According to r2SCAN, ordered Ga0.75Al0.25Sb (space group Amm2) has a calculated electronic band gap of 0.6 eV.
At the LDA level, F (space group P63/m) shows an average volume per atom of 11 Å³ per atom.